First-principles data

According to DFT-HSE06, A15 Nb3Ge has an E_form of -0.38 eV atom⁻¹. According to DFT-HSE06, Cu2C2N2SeS [Pc, No. 7] (periodic 2/2 multilayer) has an E_form of 0.16 eV atom⁻¹.